Calculated properties

## cesium potassium sodium sulfide Cs₆KNaS₄ (I-42m)
r²SCAN results
remark: doubtful: the cell and its end members may not have kept one structure
energy of mixing ΔE_mix (reference states: Cs₃KS₂ and Cs₃NaS₂, both in space group P-4m2): -2.028 meV per atom